{"formula": "AlAsGa3N2P", "sg": "Cm, monoclinic", "xc": "LDA", "average volume per atom [Å³ per atom]": 15.3}